First-principles data

crystal & symmetry & system & functional & remark & result \\
\hline
the reaction Al(C2H5)(dmap)* → Al(C2H5)* + dmap* on Al/Ni-terminated NiAl(110) & - & dmap: 1-dimethylamino-2-propoxide & harmonic transition-state theory on RPBE//rev-vdW-DF2 & DFT didn't follow the whole path & log10 of the rate constant of the forward reaction in s⁻¹ at 200 °C -0.3; log10 of the rate constant of the forward reaction in s⁻¹ at 300 °C 2.0; log10 of the rate constant of the forward reaction in s⁻¹ at 400 °C 3.7; log10 of the reverse rate constant in s⁻¹ at 300 °C, per site at unit coverages 8.5 \\
homolytic cleavage of the Sr–Cl bond in gaseous SrCl & - & - & B2GP-PLYP-D3(BJ)//ωB97X-D3(BJ) & not checked against measurements & energy required to break the bond at T = 0 K 4.27 eV \\
amorphous 4:1:1 indium-gallium-zinc oxide & - & O atom (neighbours Ga at 1.88 Å (which has 5 O), In at 2.03 Å (5 O), In at 2.15 Å (6 O); 2.77 Å from the defect) at interstitial H (charge -1; as H on metal; nearest metals Zn at 1.8 Å, In at 1.8 Å, In at 2.8 Å, Ga at 2.9 Å and In at 3.0 Å) & HSE06 on r2SCAN geometries & such values missed their lab check; a learned potential made the glass; usually not the lowest form at this charge & ¹⁷O QCC (C_Q) 5.72 MHz; quadrupole asymmetry parameter η 0.37 \\
polar orthorhombic hafnium(IV) oxide & Pca21 & Al(Hf), charge 0, spin 1/2, about C1 symmetry, nucleus: Hf with 7 O at 2.01 to 2.36 Å, 2.36 Å from the atom with the most spin & PBEsol on HSE06 geometries & a lower, rearranged state exists; the electron may be partly the host's own & spin density integrated over the atom's Voronoi cell -0.005 electrons \\
amorphous InGaO_x (In/Ga = 3/1) & - & Ga atom (neighbours O at 1.81, 1.83 and 1.92 Å; H at 1.60 Å; nearest metal Ga at 3.06 Å; 1.6 Å from the defect) at an O vacancy holding two H (charge +2; as one H on metal and a hydroxyl; the missing O was bonded to 2 In and 2 Ga; nearest metals Ga at 2.0 Å, In at 2.2 Å, Ga at 2.2 Å, In at 2.7 Å and Ga at 3.4 Å) & r2SCAN & not checked against measurements; a learned potential made the glass; without the cell's charged background, about 0.2 eV higher per unit of positive charge; with the core hole its sign may differ & initial-state ΔBE(Ga 1s) vs. the Ga mean in the defect-free film 0.62 eV; initial-state contribution to the Ga 1s binding energy shift, referenced to the same atom with no defect present 0.89 eV \\
free pair of neutral chromium and tantalum atoms & - & lowest electronic state found, unrestricted calculation & scalar-relativistic r2SCAN & - & expectation value of S² at a separation of 0.7 Å 0.75; expectation value of S² at a separation of 0.8 Å 0.75; expectation value of S² at a separation of 0.9 Å 0.75; expectation value of S² at a separation of 1 Å 0.75; expectation value of S² at a separation of 1.1 Å 0.75; expectation value of S² at a separation of 1.2 Å 0.75 \\
HF-mediated Si–N bond scission in the SiCN model cluster Si(NH2)3-N(CH3)SiH3 in water & - & with 3 extra explicit water molecules and 1 M etchant, via an associative route & ωB97M-V/SMD//B3LYP-D4 & this method missed its lab check; in ωB97M-V/SMD it lies below a neighboring minimum, so is no barrier from that side & G(TS2) − G(separated reactants) for H transfer at 25 °C -3.8 kJ/mol \\
β-Si3N4(0001) with 6.0 NH2 and 6.0 NH per nm² & - & adsorbed product of the step N-GaEt2* + NH3 → N-GaEt(NH2)* + C2H6 (earlier: GaEt3 binds at N-H and loses Et as C2H6), coverage 0.67 per nm² & r2SCAN on r2SCAN+rVV10 geometries & the product may have lower forms & adsorbate-induced VL shift vs. the surface before adsorption 0.29 eV \\
fluorine substituting for oxygen in amorphous InGaZnO4 & - & O site, bond lengths before defect formation: 1.82 Å to Ga, 2.01 Å to Zn, 2.11 Å to In, ε_F at CBM, vs. ½F2 and ½O2 & HISS & a learned potential made the glass; not checked against measurements; one site in one model; the ion has left its site, so it's more like an interstitial near a neutral vacancy & energy required to form the defect in charge state -1 -0.13 eV \\
isolated H atom on a free-standing pristine graphene sheet & - & - & rev-vdW-DF2 on r2SCAN+rVV10 geometries & barely checked against measurements & BE at the most stable site (vs. gas-phase atom, positive if bound) 0.95 eV; energy relative to ½ H2 (at its deepest site) 1.47 eV \\
one Ca adatom on free-standing monolayer h-BN with a tetravacancy (one N and its three neighbours removed) with O substituted at all 6 rim sites & - & - & RPBE on r2SCAN+rVV10 geometries & the same calculation in r2SCAN+rVV10 missed its lab check & E_bind at the most favourable binding site, free-atom reference, positive when bound 0.45 eV; lowest-energy-site energy with respect to an adatom on the pristine monolayer -0.55 eV \\
gaseous RhH & - & name: rhodium monohydride & B2GP-PLYP-D3(BJ)//ωB97X-D3(BJ) & the singlet is spin-contaminated, so the true gap may differ much & E(singlet) − E(triplet) 0.25 eV \\
gas-phase ion-pair process e⁻ + La(SiH3)Cl2 → LaCl2⁺ + SiH3⁻ + e⁻ & - & - & CCSD(T)//ωB97X-D3(BJ) & not checked against measurements & thermodynamic threshold energy at 0 K 6.93 eV \\
clean NiSi(010) slab (Miller indices referred to the Pnma cell with b shortest) & - & surface Si atom (bonded to 4 Ni and Si, and to N of the adsorbate; level with the adsorbate-free surface's top heavy atom) beside intact adsorbed Co(CO)3(NO), θ = 0.89 nm⁻² & r2SCAN on r2SCAN+rVV10 geometries & the thin slab distorts; the surface is metastable, as it has a lower form; partly dissociated, with a bond stretched by over 18%; a bond of the surface opens & Bader effective charge of silicon in the ground state 1.04 e; Bader atomic charge q(Si) in the core-hole final state, hole charge counted 0.28 e \\
Hf(HPO4)(OH)3(H2O)2⁻ (aq) & - & distorted octahedral, singlet, ligand bound by 1 phosphoryl O, protonated at phosphoryl O; ligand, in any protonation state: phosphate & B3LYP-D4/C-PCM with no outer waters & - & highest normal-mode frequency (harmonic) 3847 cm⁻¹ \\
the gas-phase dissociative electron attachment e⁻ + RuCl2Br2 → RuClBr2⁻ + Cl & - & - & PBE0-D3(BJ)//ωB97X-D3(BJ) & not checked against measurements & thermodynamic threshold energy at 0 K -1.14 eV \\
the aqueous oxidation of the Ge-Si bond of Ge(SiH3)(OH)2-SiH3 (a cluster model of SiGe) by H2O2 with H3O⁺ & - & 3 further explicit waters, etchant at 1 mol/L, its parts already together, multistep oxidation & ωB97M-V/C-PCM//B3LYP-D4 & this method missed its lab check & Gibbs free energy of the reactant complex relative to the separated reactants at 25 °C -1.9 kJ/mol; Gibbs free energy of the first intermediate (bond intact) relative to the separated reactants at 25 °C 66.9 kJ/mol; Gibbs free energy of TS2 (Ge–Si bond cleavage) relative to the separated reactants at 25 °C 77.6 kJ/mol; Gibbs free energy of the second intermediate (bond cleaved, nothing in its place) relative to the separated reactants at 25 °C -12.9 kJ/mol; Gibbs energy of the third transition state relative to the separated reactants (Ge-O forms, O-O breaks and 2 H transfers, 25 °C) 42.9 kJ/mol; Gibbs free energy of the product complex relative to the separated reactants at 25 °C -462.0 kJ/mol \\
disordered RuO2 layer on Ru(0001), with 3.8 OH per nm² (a model of ruthenium's native oxide) & - & reaction MoCl5 → MoCl4* + Cl* at a full inhibitor layer of (dimethylamino)trimethylsilane (bound by SiMe3(NMe2) + H* → SiC3H9* + C2H7N; 2.5 per nm²), 1.57 nm² cell, gas at 10 Pa & transition-state theory on r2SCAN+rVV10 & not checked against measurements; one patch of a glass that a learned potential made; the product can fall back, so it assumes a further step that takes 1 s; the top may be a constrained point on the way into the layer; with estimated vibrations & log10 of the net rate per site in s⁻¹ at 250 °C, ignoring competing reactions -9.8; log10 of the net rate per site in s⁻¹ at 400 °C, ignoring competing reactions -10.9; log10 of the net rate per site in s⁻¹ at 550 °C, ignoring competing reactions -11.5 \\
amorphous 1:3:6 indium-gallium-zinc oxide & - & O atom (neighbours Ga at 1.90 Å (which has 3 O), Zn at 2.00 Å (4 O), Zn at 2.04 Å (5 O), Zn at 2.04 Å (4 O); 2.76 Å from the defect) at an O vacancy (charge +1; the missing O was bonded to 1 Ga and 3 Zn; nearest metals Ga at 1.6 Å, Zn at 2.0 Å, Zn at 2.0 Å, Zn at 2.6 Å and Zn at 3.5 Å) & HSE06 on r2SCAN geometries & not checked against measurements; a learned potential made the glass; this form is never the stable one in HSE06 & ¹⁷O isotropic hyperfine coupling constant -44.5 MHz; oxygen-17 principal hyperfine parameter A of smallest magnitude -34.9 MHz; principal value of A(¹⁷O) with the second-largest magnitude -35.2 MHz; largest-magnitude principal value of the ¹⁷O hyperfine tensor -63.5 MHz \\
aluminium nitride (AlN) & - & V(N), spin magnetic moments of 0 and 1 μB in charge states +3 and +2, respectively & r2SCAN & such energies were too low in their lab check & vertical emission energy for radiative electron capture at charge state +3 3.53 eV; Franck-Condon photoionization energy for hole release from charge +3 1.38 eV \\
aqueous-phase HF attack that cleaves the Y–O bond of the Y-silicate model cluster Y(OH)2(H2O)-OSi(OH)3 & - & 3 extra explicit H2O, [etchant] = 1 M, incoming ligand coordinates to the metal first & ωB97M-V/SMD//B3LYP-D4 & this method missed its lab check; includes the metal's uptake of water; the metal may hold too few waters; forms with a further bridge, which can be much lower, were left out & electronic complexation energy (reactant complex minus separated reactants) -152.8 kJ/mol; electronic energy of the first saddle point (Y–F bond formation) measured from the separated reactants -131.5 kJ/mol; electronic energy of the first intermediate (bond intact, new non-water ligand on the metal) relative to the separated reactants -172.0 kJ/mol; electronic energy change from the isolated reactants to transition state 2 (2 transfers of hydrogen) -124.7 kJ/mol; E_el(INT2) − E_el(separated reactants) with the bond intact and a new non-H2O ligand on the metal -136.7 kJ/mol; E_elec(TS3, Y–O cleavage) − ΣE_elec(isolated reactants) -128.0 kJ/mol \\
pristine Ru(0001) & - & reaction Ru(dmbd)(CO)3 → C9H9O3Ru* + H* (by C-H scission; Ru(dmbd)(CO)3 = tricarbonyl(2,3-dimethylbutadiene)ruthenium) at a full inhibitor layer of aniline (bound by aniline → C6H6N* + ½ H2; 1.9 per nm²), supercell area 1.57 nm², p_gas = 10 Pa & transition-state theory on r2SCAN+rVV10 & not checked against measurements; an unconfirmed saddle; other bonds change too; with estimated vibrations & log10 of the rate constant of the reverse reaction in s⁻¹ at 250 °C 8.2; base-10 logarithm of the reactive sticking coefficient, 250 °C 0.0 \\
the second intermediate in the aqueous oxidation of the Ge-Si bond of Ge(SiH3)(OH)2-SiH3 (a cluster model of SiGe) by H2O2 & - & 6 further explicit waters, etchant at 1 mol/L, multistep oxidation; at this point: with the bond broken and nothing in its place & ωB97M-V/SMD//B3LYP-D4 & - & intrinsic atomic orbital (IAO) charge on the Ge center 0.41 e; net atomic charge of the leaving Si from IAO population analysis 1.00 e \\
Sn2Cu5S7 & C2 & r²SCAN geometry, b < c < a setting & PBEsol + Boltzmann transport with a constant relaxation time & the same calculation in r2SCAN missed its lab check on Hall coefficients for a constant mean free path & directionally averaged low-field Hall coefficient R_0 at T = 295 K 11.1 ×10⁻¹⁰ m³/C \\